{"formula": "α-cristobalite SiO2(101) with 4.9 single silanols per nm²", "case": "band of the symmetric N-H stretch of NH2 bonded to Mo (one mode per cell) at the reacting site after the step O-MoCl4* + NH3 → O-MoCl3(NH2)* + HCl (earlier: MoCl5 binds at O-H and loses Cl as HCl), 1.6 nm² cell", "xc": "PBEsol", "remark": "the product may have lower forms", "mean length of the bonds involved in the stretch [angstrom]": 1.026}